O2 adsorbed on CO-precovered Rh(111) with 9.9 CO per nm², in-plane cell area 1.01 nm² by rev-vdW-DF2 (remark: this method missed its lab check on clean surfaces; an adsorbed state may be short-lived) -> ΔE_ads relative to the clean surface (positive = weaker adsorption) 0.66 eV
atomic H adsorbed on Co/Si-terminated CoSi(100) precovered with 3.2 Me-amd per nm², 1.56 nm² cell, Me-amd: N,N'-dimethylacetamidinate by r2SCAN+rVV10//rev-vdW-DF2 (remark: the same calculation in rev-vdW-DF2 missed its lab check on clean surfaces; the layer rearranges into a lower form than its reference; the slab's lower magnetic state isn't used; the clean surface's cell may differ in width) -> ΔE_ads relative to the clean surface (positive = weaker adsorption) -0.17 eV